Computed values

C substituting for N (next to 1 Cr, 1 Ti and 4 W) in TiWCr2N2 [P4mm] (1 in 8) was studied in PBEsol, where its average DOS within approximately ±0.4 eV of the Fermi level equals 0.442 states/eV per atom.